Simulation summary

r²SCAN+rVV10 gives the reaction Si-C + HBr → Si-Br + H-C of one molecule with one Si-C bond in non-crystalline silicon oxycarbide containing 9 atom % C but no H (simulation cell Si42C10O64) (at one 1.97 Å bond picked for a low product, with the attacked Si bonded to 3 O and 1 C, and the leaving C to 4 Si at angles of 100°, 110° and 111° to the bond, at the transition state) (remark: the glass is a bond-switching model; other bonds change too; the highest of 2 saddles; a higher saddle may lie on the way) a Bader charge of the attacked Si of 3.04 e, a Bader charge of the leaving C of -2.66 e, a Bader charge of the molecule's Br of -0.66 e and a Bader charge of the transferred H of 0.67 e.
r²SCAN+rVV10 gives the reaction Si-OH + H2S → Si-SH + H2O of one molecule with one Si-OH bond in OH-containing amorphous SiO2 (OH/Si molar ratio 1/6, cell composition Si36O75H6) (at one 1.62 Å bond picked for a low product, with the attacked Si bonded to 4 O, and the leaving O to 1 H and 1 Si at an angle of 118° to the bond, in the product) (remark: the glass is a bond-switching model) a Bader charge of the attacked Si of 3.12 e and a Bader charge of the molecule's S of -0.72 e.
r²SCAN+rVV10 gives the reaction Si-O + CH3OH → Si-OCH3 + H-O of one molecule with one Si-O bond in H-containing amorphous SiOCN (11 at.% H, simulated as Si40O40N18C10H14) (at one 1.63 Å bond picked for a low transition state, with the attacked Si bonded to 4 O, and the leaving O to 2 Si at an angle of 144° to the bond, with the molecule beside it, before it reacts) (remark: the glass is a bond-switching model) a Bader charge of the attacked Si of 3.26 e, a Bader charge of the leaving O of -1.63 e, a Bader charge of the molecule's O of -1.18 e and a Bader charge of the transferred H of 0.62 e.
r²SCAN+rVV10 predicts that the reaction Si-CH3 + H2S → Si-SH + CH4 of one molecule with one Si-CH3 bond in porous carbon-doped oxide (SiCOH) with a methyl-to-silicon ratio of 2:3 (Si27C18O45H54 supercell) (at one 1.84 Å bond picked for a low product, with the attacked Si bonded to 3 O and 1 C, and the leaving C to 3 H and 1 Si at angles of 109°, 111° and 113° to the bond, before the molecule comes) (remark: the glass is a bond-switching model) has a Bader charge of the attacked Si of 3.15 e and a Bader charge of the leaving C of -0.76 e.
r²SCAN+rVV10 predicts that the reaction Si-H + NH3 → Si-NH2 + H2 of one molecule with one Si-H bond in silicon-rich hydrogenated amorphous silicon nitride (SiN:H) with 13% H (modelled as Si52N56H16) (at one 1.48 Å bond picked as typical, with the attacked Si bonded to H at 1.48, N at 1.75, N at 1.77 and Si at 2.41 Å, and the leaving H to 1 Si, before the molecule comes) (remark: the glass is a bond-switching model) has a Bader charge of the attacked Si of 2.14 e and a Bader charge of the leaving H of -0.65 e.
r²SCAN+rVV10 predicts that the reaction Si-N + CH3OH → Si-OCH3 + H-N of one molecule with one Si-N bond in amorphous SiBCN with 8% H (modelled as Si28B24N54C8H10) (at one 1.79 Å bond picked as typical, with the attacked Si bonded to 4 N, and the leaving N to 3 Si at angles of 114° and 132° to the bond, with the molecule beside it, before it reacts) (remark: the glass is a bond-switching model) has a Bader charge of the attacked Si of 3.09 e, a Bader charge of the leaving N of -2.32 e, a Bader charge of the molecule's O of -1.22 e and a Bader charge of the transferred H of 0.63 e.
r²SCAN+rVV10 gives the reaction Si-H + H2S → Si-SH + H2 of one molecule with one Si-H bond in hydrogenated amorphous silicon, with 10% H (modelled as H12Si108) (at one 1.5 Å bond picked for a low transition state, with the attacked Si bonded to 1 H and 3 Si, and the leaving H to 1 Si, with the molecule beside it, before it reacts) (remark: a learned potential made the glass; other bonds change too) a Bader charge of the attacked Si of 0.59 e, a Bader charge of the leaving H of -0.64 e, a Bader charge of the molecule's S of -0.06 e and a Bader charge of the transferred H of 0.02 e.
r²SCAN+rVV10 gives the reaction Si-N + HCl → Si-Cl + H-N of one molecule with one Si-N bond in amorphous Si2N2O (at one 1.76 Å bond picked as typical, with the attacked Si bonded to 1 O and 3 N, and the leaving N to 3 Si at angles of 134° and 139° to the bond, in the product) (remark: a learned potential made the glass) a Bader charge of the attacked Si of 3.05 e, a Bader charge of the leaving N of -1.96 e, a Bader charge of the molecule's Cl of -0.76 e and a Bader charge of the transferred H of 0.42 e.
r²SCAN+rVV10 predicts that the reaction Si-O + HBr → Si-Br + H-O of one molecule with one Si-O bond in BPSG dielectric containing three boron and two phosphorus atoms per 14 silicon atoms (represented by Si28B6P4O75) (at one 1.6 Å bond picked for a low product, with the attacked Si bonded to 4 O, and the leaving O to 1 B and 1 Si at an angle of 140° to the bond, with the molecule beside it, before it reacts) (remark: the glass is a bond-switching model) has a Bader charge of the attacked Si of 3.28 e, a Bader charge of the leaving O of -1.63 e, a Bader charge of the molecule's Br of -0.11 e and a Bader charge of the transferred H of 0.14 e.
r²SCAN+rVV10 predicts that the reaction Si-O + H2S → Si-SH + H-O of one molecule with one Si-O bond in OSG network (SiCOH) of composition Si22C22O33H66 with as many CH3 groups as silicon atoms (at one 1.62 Å bond picked as typical, with the attacked Si bonded to 3 O and 1 C, and the leaving O to 2 Si at an angle of 148° to the bond, in the product) (remark: the glass is a bond-switching model) has a Bader charge of the attacked Si of 3.02 e, a Bader charge of the leaving O of -1.49 e, a Bader charge of the molecule's S of -0.70 e and a Bader charge of the transferred H of 0.67 e.
r²SCAN+rVV10 predicts that the reaction Si-Si + HCl → Si-Cl + H-Si of one molecule with one Si-Si bond in glassy SiO_x at x = 1.75 (Si40O70 structural model) (at one 2.34 Å bond picked as typical, with the attacked Si bonded to 3 O and 1 Si, and the leaving Si to 3 O and 1 Si at angles of 102°, 115° and 120° to the bond, at the transition state) (remark: the glass is a bond-switching model; other bonds change too; the highest of 2 saddles) has a Bader charge of the attacked Si of 3.08 e, a Bader charge of the leaving Si of 3.04 e, a Bader charge of the molecule's Cl of -0.60 e and a Bader charge of the transferred H of -0.68 e.
r²SCAN+rVV10 predicts that the reaction Si-O + HBr → Si-Br + H-O of one molecule with one Si-O bond in amorphous phase of MgSiO3 (at one 1.73 Å bond picked as typical, with the attacked Si bonded to 4 O, and the leaving O to 2 Si and 1 Mg at angles of 120° and 132° to the bond, in the product) (remark: a learned potential made the glass; other bonds change too; the molecule falls apart with no barrier) has a Bader charge of the attacked Si of 3.12 e, a Bader charge of the leaving O of -1.52 e, a Bader charge of the molecule's Br of -0.75 e and a Bader charge of the transferred H of 0.67 e.